Computed values

Zn-doped 4H-SiC (P6₃mc, 1.56% of Si sites substituted, 7.6×10²⁰ cm⁻³) (neutral dopants periodically arranged on hexagonal sites (4 C neighbors, symmetry 3m), undoped lattice constants from r2SCAN, SOC omitted) was studied in HSE06 on r²SCAN geometries (remark: not checked against measurements; another form is close in energy, and other methods may prefer it; the valence band edge is ill-defined), where its theoretical mean energy of the lowest minority-spin impurity band in the gap above the valence band edge equals 0.36 eV, its theoretical minimum energy of the lowest spin-minority impurity band in the band gap, measured from the valence band maximum equals 0.32 eV, its theoretical upper band edge of the lowest minority-channel dopant band within the bandgap, referenced to the VBM equals 0.53 eV, its filling of the lowest minority-spin impurity-derived band between the VBM and CBM equals 91 %, its share on Zn of the lowest minority-spin impurity band in the gap equals 18 % and its projection of the lowest minority-spin in-gap impurity band onto the atoms adjacent to Zn equals 42 %.